{"compound": "chromium phosphorus tetrasulfide", "space_group": "C2/m", "system": "substitutional antimony impurity at the phosphorus site, 1 in 6", "method": "MGGAC", "total magnetization of the cell [μ_B]": 17.95, "largest local spin magnetic moment μ_spin [μ_B]": 2.988}
{"compound": "TiSn₃S₆Se₂", "space_group": "P3m1", "system": "neutral sulfur vacancy (site 4 of 6), 36-atom cell", "method": "PBEsol+DMFT", "maximum PM-phase persistent d-shell moment [μ_B]": 0.396, "largest instantaneous d-shell magnetic moment [μ_B]": 1.487}